First-principles data

Task: estimate the HSE06 hybrid DFT result for Li3Nb4O7F [P63mc].
Answer: calculated band gap 1.84 eV

Q: What does HSE06 hybrid DFT give for Ru16Ge7Si9 [R3]?
A: The calculated band gap is 0.62 eV.

Q: What does r2SCAN meta-GGA give for AuScO2 [R-3m]?
A: The calculated band gap is 2.22 eV.

Q: What does r2SCAN meta-GGA give for MgVN2 [P2/c]?
A: The calculated band gap is 0.15 eV.

Task: estimate the r2SCANh result for Zn10Si9As12P4Te4 [I-4].
Answer: calculated band gap 1.58 eV

Task: estimate the HSE06 hybrid DFT result for Cs4CdBi2 [R-3m].
Answer: calculated band gap 0.90 eV

Task: estimate the r2SCAN meta-GGA result for TiSnO4 [Pbca].
Answer: calculated band gap 3.16 eV

Task: estimate the HSE06 hybrid DFT result for CuTeSeI [P21/c].
Answer: calculated band gap 1.78 eV